First-principles data

Calculations on gold-197 Mössbauer spectra of Sc₆AuC₄ (#63) with r2SCAN yield a quadrupolar splitting for Au of 3.07 mm/s, an Au-site V_zz of 26.5 ×10²¹ V/m² and a η_Q(Au) of 0.76. With r2SCAN, we obtain for BaLa₂Ru (#166) a net magnetization of 0.0 μ_B/atom. Calculations on YZrMn4Ge4 (P4/mmm) with r2SCAN + SOC yield an orbital moment per Mn atom (M ∥ c) of 0.011 Bohr magnetons and a manganese orbital moment m_orb for S ∥ a of 0.018 Bohr magnetons. Calculations on Fm-3m GeTe(100) on I-42d SiO2(001) with r2SCAN+rVV10 with HSE06 band edges yield a valence band discontinuity ΔE_v (positive if higher in GeTe) of 5.55 eV and a conduction band discontinuity ΔE_c (positive if higher in GeTe) of -2.02 eV. With r2SCAN with HSE06's shift, we obtain for melt-quenched amorphous As₂₀In₁₈Se₆₂ a calculated Tauc-plot optical bandgap of 1.608 eV. With r2SCAN + SOC, we obtain for mobile holes (h⁺) in lanthanum calcium borate (#5) (remark: The holes are so heavy that they may hop rather than move in bands, which the calculation assumes) a (S²σ/τ)_max at T = 300 K of 2.9 ×10¹⁰ W/(m K² s). With r2SCAN, we obtain for La₃Ir₂Ge₄ (#12) an Ir-site V_zz of 33.8 ×10²¹ V/m², a η_Q(Ir) of 0.23, an absolute value of eQV_zz/h at the iridium nucleus of 667 MHz and a frequency of the uppermost Ir NQR line of 336 MHz. With HSE06 + SOC, we obtain for mobile holes (h⁺) in Bi₄SnTe₇ (#164) a (S²σ/τ)_max at T = 900 K of 15 ×10¹⁰ W/(m K² s). Calculations on a Cr atom occupying an In lattice site in CdIn₄As₄Se (#160) (3a site at (0, 0, 0.4)) with HSE06 yield a charge-state transition level (1+/0) referenced to the VBM of 0.04 eV and a charge-state transition level (1+/0) under the CBM of 0.40 eV. Calculations on BaFe4As12 (Im-3) with r2SCAN yield an average Ba Bader charge of 1.24 e, an average Fe Bader charge of 0.32 e and an average As Bader charge of -0.21 e. Calculations on electrons in TlBe2F5 (C2/c) with HSE06 + SOC yield a thermoelectric power (TEP) at 300 K with doping of 1e+21 per cubic centimetre of -22 uV/K. Calculations on FeRh₅Ir₂ (#139) with r2SCAN + SOC yield an orbital moment of Fe with magnetisation in the [0 1 0.13] direction of 0.056 Bohr magnetons, an orbital moment of Ir with magnetisation in the [0 1 0.13] direction of 0.008 Bohr magnetons, an iron orbital moment m_orb for S ∥ a of 0.047 Bohr magnetons and an iridium orbital moment m_orb for S ∥ a of 0.002 Bohr magnetons. Calculations on a N atom occupying a Sn lattice site in dicalcium stannide (#62) with DD-RSH-CAM yield a charge-state transition level (1+/0) referenced to the VBM of 0.12 eV and a charge-state transition level (1+/0) under the CBM of 0.20 eV. Calculations on Ti2NbAuC (P4/mmm) with r2SCAN yield an Au-site V_zz of 6.21 ×10²¹ V/m², a η_Q(Au) of 0.00, an absolute value of eQV_zz/h at the gold nucleus of 82.2 MHz and a frequency of the uppermost Au NQR line of 41.1 MHz. Calculations on Fe₂Co₅SiB₂ (#127) with r2SCAN + SOC yield an orbital moment per Fe atom (M ∥ c) of 0.047 Bohr magnetons and an iron orbital moment m_orb for S ∥ a of 0.053 Bohr magnetons. Calculations on Mn₂Ni₅Ga (#139) with r2SCAN + SOC yield a MAE/V of -0.41 MJ/m³ and a MAE of -0.078 meV per magnetic atom. Calculations on PbOs₂O₂Cl₆ (#71) with r2SCAN+rVV10 shifted to the HSE06 gap yield an α at 589 nm (direct transitions only) of 90 per μm. With r2SCAN, we obtain for MnN (P63/mmc) a closest Mn–N contact distance of 2.01 angstrom. Calculations on zinc sulfide (0001)A (P6₃mc) [4H polytype] covered by silica (110) (I-42d) with r2SCAN+rVV10 yield a work of separation W_sep of 0.84 J/m^2 and a potential step due to the interface dipole of 0.74 eV. With HSE06 + SOC, we obtain for Cu2InGaSe4 (I-42m) an intrinsic conductivity per unit relaxation time (σ/τ) at T = 600 K of 0.0017 ×10¹⁸ per Ω m s and an intrinsic conductivity per unit relaxation time (σ/τ) at T = 900 K of 0.042 ×10¹⁸ per Ω m s. With r2SCAN + SOC, we obtain for Ni3Pd3Pt (R-3) an orbital moment per Pd atom (M ∥ c) of 0.020 Bohr magnetons and a palladium orbital moment m_orb for S ∥ a of 0.023 Bohr magnetons. With r2SCAN, we obtain for Y₂MgZn (#123) a universal anisotropy index (5G_V/G_R + K_V/K_R − 6) of 3.0. With r2SCAN with HSE06 band edges, we obtain for Al on Ge's site in α-Ga4GeO8 (C2/m) (in the growth that favours it most) a charge-state +1 formation energy (E_F at the VB maximum) of 1.46 eV, a charge-state 0 formation energy (E_F at the VB maximum) of 1.59 eV and a charge-state -1 formation energy (E_F at the VB maximum) of 3.05 eV. Calculations on AgAuSe (#4) with r2SCAN+rVV10 yield an Au-site V_zz of -28.4 ×10²¹ V/m², a η_Q(Au) of 0.58, an absolute value of eQV_zz/h at the gold nucleus of 376 MHz and a frequency of the uppermost Au NQR line of 198 MHz.